DD-r2SCAN gives Ga_{Al}-F_{O} in theta-alumina (global-minimum configuration found for each charge state) (remark: the pair may not be bound; not checked against measurements) an ε(1+/1-) − Ev of 6.53 eV, a linear pressure coefficient of ε(+1/-1) − E_VBM of 11 meV/GPa and a d[EC − ε(+1/-1)]/dP of 34 meV/GPa.
HSE06 on r2SCAN geometries gives an O atom (bonded to 3 Ga at 1.86 to 1.88 Å) in a-In–Ga–Zn–O with cation ratio In:Ga:Zn = 1:4:1 (no defects, quench #5) (remark: such values missed their lab check; a learned potential made the glass) an electric quadrupole coupling constant C_Q of the O-17 nucleus of 6.00 MHz.
HSE06 predicts that a P vacancy near the interface of pseudomorphic In0.5Ga0.5As on InP(001) (5.2 Å into the InP from interface 1, at a site bonded to 4 In) (remark: one site in one model; shallow levels aren't counted) has a stable charge state q for EF anywhere in the In0.5Ga0.5As band gap of 1 e.
HSE06 predicts that Si_{Ge}-N_{Ge} in alpha-germanium (at the measured lattice, charge 0, spin 1/2, about Cs symmetry, nucleus: Ge with 4 Ge at 2.45 Å, 6.16 Å from the atom with the most spin) has a site spin magnetisation (Voronoi-cell integration) of 0.021 electrons, a s-orbital spin population in the atom's PAW sphere of 0.003 electrons and an integrated p spin density inside the atomic PAW sphere of 0.009 electrons.
r2SCAN molecular dynamics gives a PKA on the W sublattice of tungsten disulfide (2H stacking, CN = 6 (S), 150-atom cell, 0 K, cell parameters from r2SCAN+rVV10, launched in the [-0.32 1 -0.68 -0.47] direction, 16° off the nearest bond, miss distance 0.7 Å from the S atom 2.3 Å in front) (remark: not checked against measurements) an Ed (any lasting lattice damage) of 18.0 eV and a TDE for Frenkel pair production (PKA or any other atom) of 18.0 eV.
r2SCAN+rVV10 gives the reaction O-SiH2(NHtBu)* + H2O → O-SiH2(OH)* + tBuNH2 (co-reactant's ligand exchange; following O-H* + SiH2(NHtBu)2 → O-SiH2(NHtBu)* + tBuNH2; the grafted Si is bonded to two O of the surface) on hydroxylated m-HfO2(-111), OH_t = 2.3 nm⁻² and OH_br = 2.3 nm⁻² (t = terminal, br = bridging) (surface cell area 1.31 nm²) a transition-state interatomic distance of the H–N bond made in the reaction of 1.84 Å, a transition-state interatomic distance of the Si–O bond made in the reaction of 1.95 Å, a TS bond length of the O–H bond that is cleaved of 0.99 Å, a TS bond length of the Hf–N bond that is cleaved of 2.22 Å, a TS bond length of the Si–N bond that is cleaved of 2.65 Å and a lower bound on the imaginary frequency of the transition state of 193 cm^-1.
optB88-vdW//rev-vdW-DF2 predicts that Co(CO)4* → Co(CO)3* + CO* over CoAl(110) terminated by Al and Co, CO precoverage 4.4 nm⁻² (0.91 nm² surface supercell) (remark: the same calculation in rev-vdW-DF2 missed its lab check on clean surfaces' barriers; no saddle, as the path falls straight to the products) has an apparent barrier along the proposed path, referenced to the gas-phase reactant of -3.33 eV.
ωB97M-V/C-PCM//B3LYP-D4 gives the etch reaction of SiH2F-SiH3 with NH4⁺/F⁻ (silicon cluster model, Si-Si bond breaking, aqueous) (3 additional explicit water molecules, 1 M preassociated etchant, associative pathway) (remark: this method missed its lab check) a ΔG of the reactant complex vs. separated reactants (25 °C) of 27.0 kJ mol⁻¹, a Gibbs free energy of the first intermediate (adduct) relative to the separated reactants at 25 °C of -0.6 kJ mol⁻¹, a Gibbs energy of the second transition state relative to the separated reactants (Si-O forms and Si-Si breaks, 25 °C) of 63.6 kJ/mol, a Gibbs free energy of the second intermediate (bond cleaved, new group on the central atom) relative to the separated reactants at 25 °C of 48.9 kJ mol⁻¹, a TS3 Gibbs energy vs. free reactants (2 H transfers, 25 °C) of 54.4 kJ mol⁻¹ and a free energy of the product complex with respect to the isolated reactants at 25 °C of -111.0 kJ mol⁻¹.